First-principles data

When Al6AgAuLa2 (space group P4mm, tetragonal) is calculated with PET-OMAD-S (machine-learned potential), the atomic volume is 20 Å³/atom.
We ran PBE on B3Al2Sb5 (space group I-4m2, tetragonal) and found that its theoretical density is 5.060 g cm⁻³, its mean nearest-neighbour (NN) spacing is 2.409 angstrom, its a is 3.966 angstrom, its unit cell dimension c is 29.01 angstrom and its mean distance d_avg of the 4 nearest atoms from the B site is 2.356 angstrom.
We ran Stillinger-Weber (force field) on Zn2Hg2S3Se (space group P3m1, trigonal) and found that its bulk elastic modulus is 78 GPa.
When Hg2PF (space group R3m) is calculated with PBEsol, the a is 4.218 angstrom, the unit cell dimension c is 18.00 angstrom, the theoretical density is 8.105 g cm⁻³, the mean nearest-neighbour (NN) spacing is 2.456 angstrom, the shortest center-to-vertex distance in the P coordination polyhedron is 2.434 angstrom and the longest P–neighbour distance in the first coordination sphere is 2.453 angstrom.
When Ru3Pd3GeSi2 (space group P-6, hexagonal) is calculated with PBE, the D(E) averaged from about 0.2 eV below to about 0.2 eV above E_F is 0.890 states/eV per atom, the spin polarization near E_F is -1.45 % and the largest atomic spin magnetic moment is 0.195 μB.
We ran PBE0@PBE on Ga4P3As (space group Amm2, orthorhombic) (pressurized to 3 GPa) and found that its calculated bandgap energy is 2.7 eV. Experimentally, GaP0.75As0.25 (alloy, F-43m) has a band gap of 2.12 eV (300 K, indirect, single-crystal epitaxial film, optical measurement).
We ran PBE on Ga3SbSeTe5 (space group Cm, monoclinic) and found that its theoretical density is 5.560 g cm⁻³, its mean nearest-neighbour (NN) spacing is 2.695 angstrom, its a is 21.38 angstrom, its unit-cell parameter b is 4.051 angstrom, its unit cell dimension c is 7.269 angstrom and its ∠(a, c) of the conventional cell is 96.06 degrees.
We ran PET-OMat-S (machine-learned potential) on HfWC (space group P3m1) and found that its VRH shear modulus G is 103.4 GPa, its isotropic Young's modulus in the Voigt–Reuss–Hill (VRH) scheme is 268.2 GPa, its C11 is 396.4 GPa, its C12 is 122.8 GPa, its C13 is 135.7 GPa and its C33 is 393.6 GPa.